Calculated properties

Q: What does r2SCAN give for the platinum gallium antimonide Pt12Ga3Sb (#123)?
A: The color coordinate L* is 83, the CIE a* is 0.00, the CIE 1976 b* coordinate is 0.00 and the CIELAB chroma is 0.00.

Q: What does r2SCAN give for Cu5As (Cmme)?
A: The color coordinate L* is 85, the CIE a* is 0.00, the CIE 1976 b* coordinate is 4 and the CIELAB chroma is 4.

Task: estimate the r2SCAN result for Ca1 Cu1 Ge1 Si2 Sr1 (#69).
Answer: color coordinate L* 71, CIE a* -1, CIE 1976 b* coordinate -4 and CIELAB chroma 4

Q: What does r2SCAN give for C1 O1 Sc6 Zn2 (#225)?
A: The color coordinate L* is 74, the CIE a* is -2, the CIE 1976 b* coordinate is -1 and the CIELAB chroma is 2.

Q: What does r²SCAN+rVV10 give for La4 Se1 Si1 Te2 (#10)?
A: The color coordinate L* is 58, the CIE a* is 1, the CIE 1976 b* coordinate is -3 and the CIELAB chroma is 3.

Task: estimate the r2SCAN result for La2 N1 Ni1 Si1 (#11).
Answer: color coordinate L* 68, CIE a* -3, CIE 1976 b* coordinate 1 and CIELAB chroma 3

Q: What does r2SCAN give for ScHfGa3 intermetallic (#63)?
A: The color coordinate L* is 76, the CIE a* is 1, the CIE 1976 b* coordinate is 0.00 and the CIELAB chroma is 1.

Task: estimate the r2SCAN result for As1 Pd1 Te1 (#198).
Answer: color coordinate L* 77, CIE a* 4, CIE 1976 b* coordinate -6 and CIELAB chroma 8

Task: estimate the r2SCAN result for the barium gold antimonide BaAu10Sb (#47).
Answer: color coordinate L* 80, CIE a* 2, CIE 1976 b* coordinate 7 and CIELAB chroma 7

Q: What does r2SCAN give for Pd4Ag3Zn2 (C2/m)?
A: The color coordinate L* is 81, the CIE a* is -1, the CIE 1976 b* coordinate is 7 and the CIELAB chroma is 7.

Task: estimate the r2SCAN result for the strontium fluoride SrF (#70).
Answer: color coordinate L* 74, CIE a* 1, CIE 1976 b* coordinate 23 and CIELAB chroma 23

Task: estimate the r2SCAN result for the zirconium tantalum ruthenium boride Zr2TaRu5B2 (#127).
Answer: color coordinate L* 79, CIE a* -1, CIE 1976 b* coordinate -1 and CIELAB chroma 2

Task: estimate the r2SCAN result for Ge2 Hf3 Pd4 Si2 (#71).
Answer: color coordinate L* 75, CIE a* 2, CIE 1976 b* coordinate -2 and CIELAB chroma 2

Q: What does r2SCAN give for the molybdenum ruthenium boride MoRuB (#62)?
A: The color coordinate L* is 81, the CIE a* is -1, the CIE 1976 b* coordinate is 0.00 and the CIELAB chroma is 1.

Task: estimate the r2SCAN result for the barium calcium nickel silicide BaCaNi4Si2 (#187).
Answer: color coordinate L* 73, CIE a* 3, CIE 1976 b* coordinate -3 and CIELAB chroma 4

Q: What does r2SCAN give for the uranium rhenium boride UReB3 (#194)?
A: The color coordinate L* is 78, the CIE a* is 1, the CIE 1976 b* coordinate is 1 and the CIELAB chroma is 1.

Task: estimate the r²SCAN+rVV10 result for 1T-MnSe2 (#164).
Answer: color coordinate L* 73, CIE a* -3, CIE 1976 b* coordinate -1 and CIELAB chroma 3

Task: estimate the r2SCAN result for Ir2NbGa (I4/mmm).
Answer: color coordinate L* 77, CIE a* 0.00, CIE 1976 b* coordinate -2 and CIELAB chroma 2

Q: What does r2SCAN give for Ti2O (Pnnm)?
A: The color coordinate L* is 77, the CIE a* is 0.00, the CIE 1976 b* coordinate is 3 and the CIELAB chroma is 3.

Q: What does r²SCAN+rVV10 give for Te3Se (Im-3m)?
A: The color coordinate L* is 99, the CIE a* is 0.00, the CIE 1976 b* coordinate is 0.00 and the CIELAB chroma is 0.00.

Q: What does r2SCAN give for Ni2Zn3Sn2 intermetallic (#194)?
A: The color coordinate L* is 80, the CIE a* is -2, the CIE 1976 b* coordinate is 6 and the CIELAB chroma is 6.

Task: estimate the r2SCAN result for PdInSn2 intermetallic (#11).
Answer: color coordinate L* 87, CIE a* 0.00, CIE 1976 b* coordinate 0.00 and CIELAB chroma 0.00

Q: What does r2SCAN give for ScTiGa2 intermetallic (#123)?
A: The color coordinate L* is 74, the CIE a* is 1, the CIE 1976 b* coordinate is -3 and the CIELAB chroma is 3.

Q: What does r2SCAN give for Ba6Ag5In (Immm)?
A: The color coordinate L* is 65, the CIE a* is -2, the CIE 1976 b* coordinate is -18 and the CIELAB chroma is 18.

Q: What does r²SCAN+rVV10 give for the bismuth indium telluride Bi2InTe4 (#166)?
A: The color coordinate L* is 79, the CIE a* is -1, the CIE 1976 b* coordinate is -9 and the CIELAB chroma is 9.

Q: What does r2SCAN give for Ca3Au4Ga4 intermetallic (#71)?
A: The color coordinate L* is 86, the CIE a* is 2, the CIE 1976 b* coordinate is 7 and the CIELAB chroma is 7.

Q: What does r²SCAN+rVV10 give for the lanthanum cobalt bismuth antimonide La4CoBiSb (#63)?
A: The color coordinate L* is 70, the CIE a* is 2, the CIE 1976 b* coordinate is -1 and the CIELAB chroma is 2.

Q: What does r2SCAN give for Li6Mg3Tl intermetallic (#11)?
A: The color coordinate L* is 91, the CIE a* is -2, the CIE 1976 b* coordinate is 1 and the CIELAB chroma is 2.

Task: estimate the r2SCAN result for Rh3IrB3 (R-3).
Answer: color coordinate L* 74, CIE a* 0.00, CIE 1976 b* coordinate 0.00 and CIELAB chroma 0.00

Task: estimate the r²SCAN+rVV10 result for La2Ir2Te (P63/mmc).
Answer: color coordinate L* 74, CIE a* 3, CIE 1976 b* coordinate -3 and CIELAB chroma 5

Task: estimate the r2SCAN result for CuAuAl2 intermetallic (#25).
Answer: color coordinate L* 87, CIE a* 0.00, CIE 1976 b* coordinate 2 and CIELAB chroma 2

Task: estimate the r2SCAN result for MgPd3Zn2 intermetallic (#123).
Answer: color coordinate L* 80, CIE a* 2, CIE 1976 b* coordinate 6 and CIELAB chroma 7